DFT-r2SCAN predicts that orthorhombic Sr2HgN in Cmcm, orthorhombic has a heat of formation of -0.66 eV per atom.

DFT-r2SCAN predicts that tetragonal MnPd4Au3 in I4/mmm, tetragonal has a density ρ of 14.04 g/cc, an E_compound − E_competing phases of 6 meV atom⁻¹, a cohesive energy of 4.00 eV per atom and an electronic density of states at the Fermi level N(EF) of 0.37 per eV per atom.

DFT-HSE06 predicts that orthorhombic SrPbGeO4 in P212121, orthorhombic has an average volume per atom of 15.8 A^3/atom.

DFT-r2SCAN predicts that tetragonal Nd3W2N6 in I4/mmm, tetragonal has an average volume per atom of 14.0 A^3/atom.